Computed values

Ti2CdZnC2Se2 (Pmm2, orthorhombic), m/n superlattice, m = 1, n = 1
functional: DFT-PBE
mean separation ⟨d⟩ between zinc and its 2 closest neighbors: 2.032 Å